{"compound": "monoclinic C₂N₂S₂Sr", "space_group": "C2/c", "system": "uniaxial strain ∥ [010]: -2.4%", "method": "DFT-PBEsol", "calculated energy gap [eV]": 3.62}
{"compound": "tetragonal ordered AlP₀.₅As₀.₅", "space_group": "P-4m2", "system": "uniaxial strain ∥ [110]: -1%", "method": "HSE06@PBE", "calculated energy gap [eV]": 2.04}
{"compound": "orthorhombic O₄TaV", "space_group": "Cmc2₁", "system": "external pressure of 5 GPa", "method": "DFT-PBEsol", "calculated energy gap [eV]": 0.17}
{"compound": "rhombohedral GeMgO₆Si₂", "space_group": "R3", "method": "rev-vdW-DF2", "calculated energy gap [eV]": 2.96}
{"compound": "tetragonal neodymium cuprate (Nd₂CuO₄)", "space_group": "I4/mmm", "system": "uniaxial strain ∥ [001]: +0.75%", "method": "DFT (LDA)", "calculated energy gap [eV]": 0.00}
{"compound": "trigonal MoN₂Nb", "space_group": "P3m1", "system": "external pressure of 2 GPa", "method": "DFT-PBEsol", "calculated energy gap [eV]": 0.00}
{"compound": "tin(II) telluride (SnTe)", "system": "two-dimensional structure", "method": "DFT-r2SCAN", "calculated energy gap [eV]": 1.01}
{"compound": "monoclinic N₆Nb₅Ta", "space_group": "Cm", "system": "+3% (001) biaxial strain", "method": "DFT (LDA)", "calculated energy gap [eV]": 0.00}